LDA predicts that neutral v_N (site 6 of 8) in ScInAl6N8 [P3m1] (cell size N_atoms = 64) (remark: doubtful) has a net spin magnetisation per cell of 0.000 μB and a largest atomic spin magnetic moment of 0.000 μB.
r²SCAN+D3(BJ) predicts that Br_Se (3-fold site) in AgSe3I [Pmna] (sublattice concentration 1/24) has a net spin magnetisation per cell of 1 μB and a largest atomic spin magnetic moment of 0.372 μB.
PBEsol predicts that Ge_As (site 4 of 7) in In6Al2As7Sb [P3m1] (3.57% Ge substitution) (remark: doubtful) has a net spin magnetisation per cell of 0.133 μB and a largest atomic spin magnetic moment of 0.009 μB.
HSE06+D3(BJ) predicts that Sb_Te (site 2 of 3) in VPt3Se5Te3 [P3m1] (sublattice concentration 1/9) has a net spin magnetisation per cell of 5.346 μB and a largest atomic spin magnetic moment of 1.933 μB.
HSE06 gives Se_Ag in delafossite AgInO2 (sublattice concentration 1/16) a net spin magnetisation per cell of 1 μB and a largest atomic spin magnetic moment of 0.414 μB.
r²SCAN+D3(BJ) gives Al_Si in cubic BaSi2 (sublattice concentration 1/32) a net spin magnetisation per cell of 1 μB and a largest atomic spin magnetic moment of 0.155 μB.
EV93 gives neutral v_Zn (site 8 of 8) in ordered ZnS0.375Te0.625 [Pm] (cell size N_atoms = 32) (remark: doubtful: the moment doesn't fit the electron count, so bands are partly filled on this k-mesh) a net spin magnetisation per cell of 0.556 μB and a largest atomic spin magnetic moment of 0.153 μB.
PBEsol predicts that Sn_Ti in TiVO3 [R-3] (sublattice concentration 1/8) has a net spin magnetisation per cell of 0.000 μB and a largest atomic spin magnetic moment of 1.596 μB.
LDA gives P_S (site 2 of 3) in ordered GeS1.5Se0.5 [Cm] (5.56% P substitution) a net spin magnetisation per cell of 1 μB and a largest atomic spin magnetic moment of 0.749 μB.
PBEsol gives Hf_Lu in Lu2MnSe4 [I41/amd] (sublattice concentration 1/8) (remark: doubtful: the moment doesn't fit the electron count, so bands are partly filled on this k-mesh) a net spin magnetisation per cell of 19.22 μB and a largest atomic spin magnetic moment of 4.194 μB.
PBEsol gives Pb_Al (site 4 of 5) in ordered In0.375Al0.625N [Cm] (sublattice concentration 1/10) (remark: doubtful) a net spin magnetisation per cell of 0.107 μB and a largest atomic spin magnetic moment of 0.021 μB.
B1WC predicts that P_C (site 1 of 2) in C [R-3m] (sublattice concentration 1/64) has a net spin magnetisation per cell of 1 μB and a largest atomic spin magnetic moment of 0.093 μB.
r2SCAN predicts that Fe substituting for Ag in chalcopyrite AgAlS2 [I-42d] (1 in 8) has a net spin magnetisation per cell of 3 μB and a largest atomic spin magnetic moment of 2.755 μB.
PBEsol gives Fe substituting for Mn in a sheet of Mn2NiO8 (1 in 6) a net spin magnetisation per cell of 3 μB and a largest atomic spin magnetic moment of 0.736 μB.
PBEsol gives Ni_Al in Sr3Al2As4 [C2/c] (sublattice concentration 1/8) a net spin magnetisation per cell of 0.992 μB and a largest atomic spin magnetic moment of 0.432 μB.
PBEsol gives Cl_N in AlN [Fm-3m] (3.7% Cl substitution) (remark: doubtful: the moment doesn't fit the electron count, so bands are partly filled on this k-mesh) a net spin magnetisation per cell of 0.667 μB and a largest atomic spin magnetic moment of 0.094 μB.
BLYP gives Cd_Lu in Sr2LuBiO6 [C2/m] (sublattice concentration 1/4) (remark: doubtful: the moment doesn't fit the electron count, so bands are partly filled on this k-mesh) a net spin magnetisation per cell of 0.836 μB and a largest atomic spin magnetic moment of 0.082 μB.
LDA predicts that Cl_O in SrRu2O6 [P-31m] (sublattice concentration 1/18) has a net spin magnetisation per cell of 0.934 μB and a largest atomic spin magnetic moment of 0.350 μB.
r2SCAN predicts that As_S (site 3 of 3) in La3NiAlS7 [P63] (sublattice concentration 1/28) (remark: not the ground state) has a net spin magnetisation per cell of 7 μB and a largest atomic spin magnetic moment of 1.418 μB.
BLYP predicts that neutral v_Al in Ca2AlGeP [P21/m] (cell size N_atoms = 30) (remark: doubtful) has a net spin magnetisation per cell of 0.247 μB and a largest atomic spin magnetic moment of 0.046 μB.
mTASK predicts that Au_Zn in LiNbO3-type ZnGeO3 (sublattice concentration 1/8) has a net spin magnetisation per cell of 1 μB and a largest atomic spin magnetic moment of 0.547 μB.
r²SCAN+D3(BJ) predicts that a neutral As-on-In antisite (site 5 of 6) in In6GaP4As3 [Cm] (42-atom cell) has a net spin magnetisation per cell of 0.000 μB and a largest atomic spin magnetic moment of 0.000 μB.
TASK gives Ru_Zn in wurtzite ZnSe [P63mc] (sublattice concentration 1/18) (remark: doubtful: a missing or small moment may come from starting with too little spin, or none) a net spin magnetisation per cell of 2 μB and a largest atomic spin magnetic moment of 1.559 μB.
r2SCAN predicts that Pd_V in TaVO5 [Pnma] (sublattice concentration 1/4) (remark: doubtful: the moment doesn't fit the electron count, so bands are partly filled on this k-mesh) has a net spin magnetisation per cell of 1.5 μB and a largest atomic spin magnetic moment of 0.505 μB.
r2SCAN predicts that Ge_N in ZnCN2 [C2] (sublattice concentration 1/16) has a net spin magnetisation per cell of 1 μB and a largest atomic spin magnetic moment of 0.113 μB.
r²SCAN+rVV10 predicts that neutral v_Ni in Mg3NiO4 [Cmmm] (cell size N_atoms = 32) has a net spin magnetisation per cell of 4 μB and a largest atomic spin magnetic moment of 1.379 μB.
LDA gives Co_Ge in stannite Cu2ZnGeSe4 [I-42m] (sublattice concentration 1/4) (remark: doubtful: the moment doesn't fit the electron count, so bands are partly filled on this k-mesh) a net spin magnetisation per cell of 2.125 μB and a largest atomic spin magnetic moment of 1.683 μB.
AM05 predicts that neutral v_Na in rock salt NaH (cell size N_atoms = 54) has a net spin magnetisation per cell of 1 μB and a largest atomic spin magnetic moment of 0.070 μB.
PBEsol predicts that Ru substituting for In in CdIn2O4 [I41/amd] (1 in 8) (remark: doubtful: the moment doesn't fit the electron count, so bands are partly filled on this k-mesh) has a net spin magnetisation per cell of 1.111 μB and a largest atomic spin magnetic moment of 0.799 μB.
r2SCAN predicts that Ni_Ir (next to 10 Ir and 2 Mn) in MnIr8 [I4/mmm] (sublattice concentration 1/24) (remark: doubtful) has a net spin magnetisation per cell of 3.593 μB.
TPSS predicts that P_S (site 1 of 6) in HfZrTiS6 [P3m1] (sublattice concentration 1/24) (remark: doubtful) has a net spin magnetisation per cell of 0.331 μB and a largest atomic spin magnetic moment of 0.050 μB.
B1WC gives a neutral P interstitial in In3P2Sb [P3m1] (48-atom cell) (remark: doubtful) a net spin magnetisation per cell of 0.001 μB and a largest atomic spin magnetic moment of 0.001 μB.